DFT results

We ran PBE on a (110)-oriented surface of PdZnAl (space group F-43m, no. 216) (8.3 Å thick film) (remark: doubtful: it includes the strain energy of another functional's geometry) and found that its surface formation energy is 0.94 J/m2.
We ran r2SCAN on a (001)-oriented surface of S (space group Cmmm, no. 65) (7.7 Å thick film) and found that its WF is 4.86 eV. Measurements on S (Fddd) find a work function of 5.4 eV.
When a neutral vacant aluminum site (Va_Al) (site 1 of 2) in ScGa3Al2N6 (space group Cm, no. 8) (periodic cell with 36 atoms) is calculated with PBEsol, the calculated widest gap in the density of states around EF is 1.979 eV and the calculated gap between the highest occupied and lowest unoccupied levels is 0.251 eV.
When NiCuAl2 (space group P4/mmm, no. 123) is calculated with SevenNet-0 (machine-learned potential) (remark: doubtful: it relaxed to a cell whose proportions differ from the given one's by over 8%), the arithmetic mean of the Voigt and Reuss shear moduli is 26.32 GPa, the Young's modulus (Voigt–Reuss–Hill average) is 72.98 GPa, the C11 is 163.8 GPa, the C12 is 120.2 GPa, the C13 is 96.32 GPa and the C33 is 97.10 GPa.
When Zn2CdHg3Te6 (space group Cm, no. 8) is calculated with r2SCAN, the electron band mass is 0.04 m_0.
We ran PET-OMAD-S+D3(BJ) (machine-learned potential) on a (11-20)-oriented surface of B3As2Sb (space group P3m1, no. 156) (7.0 Å thick film) and found that its surface formation energy is 1.77 J/m2.
We ran PBE on Sn3SiC4 (space group P-43m) and found that its harmonic average of the effective mass of holes over crystal directions is 0.512 m_0, its arithmetic mean of the Voigt and Reuss shear moduli is 99.89 GPa, its Young's modulus (Voigt–Reuss–Hill average) is 242.8 GPa, its highest phonon frequency at q = 0 for the cell used in the calculation is 670.6 cm⁻¹, its ΔH_mix relative to SiC (F-43m) and SnC (F-43m) is 68.53 meV per atom and its Hill-averaged Poisson ratio is 0.215.
We ran r2SCAN+rVV10 on nitrogen-site carbon (C_N) (next to 4 Hf and 2 Zr) in HfZr2N3 (space group I4/mmm, no. 139) (16.7% C doping) and found that its electronic DOS in a window of about ±0.4 eV centered on the Fermi energy is 0.278 states/eV per atom.
We ran PBE on a neutral vacant nickel site (Va_Ni) in MgNiO2 (space group R-3m, no. 166) (periodic cell with 28 atoms) and found that its average nearest-neighbor outward relaxation at the defect site is 0.143 Å and its maximum host-atom displacement Δr_max is 0.163 Å.
When Mg3CdS4 (space group Pm-3m, no. 221) is calculated with PBE, the average volume per atom is 18.8 Å3/atom.
When SnGeSi4 (space group C2221) is calculated with r2SCAN, the D_calc is 3.709 g/cm3, the ⟨dNN⟩ is 2.421 Å, the lattice constant a is 5.668 Å, the unit-cell parameter b is 16.96 Å, the unit-cell parameter c is 5.657 Å and the mean bond length at the Ge site for 4-fold coordination is 2.403 Å.
We ran PBE on a (11-20)-oriented surface of CdZnTe2 (space group R3m, no. 160) (9.0 Å thick film) and found that its calculated bandgap is 1.51 eV.
We ran rSCAN on a neutral native hydrogen interstitial (H_i) in ε-HfH2 (space group I4/mmm, no. 139) (periodic cell with 48 atoms) and found that its electronic DOS in a window of about ±0.4 eV centered on the Fermi energy is 0.190 states/eV per atom.
When a neutral oxygen interstitial (O_i) in Hf2Zr3NbN6 (space group P2/m, no. 10) (pure-element reservoirs, 24-atom supercell) is calculated with RPBE (remark: doubtful: it includes the strain energy of another functional's geometry), the formation energy E_f is 0.56 eV.
We ran PBEsol on the (0001) surface of TaGe2 (space group P6222) (9.0 Å film) and found that its surface formation energy is 2.05 J/m2.
We ran EAM (force field) on the (0001) surface of omega-Zr (space group P6/mmm) (14.7 Å film) and found that its surface formation energy is 1.68 J/m2. Measurements on Zr (α (hcp), P63/mmc) find a mean surface energy of 1.9 J/m².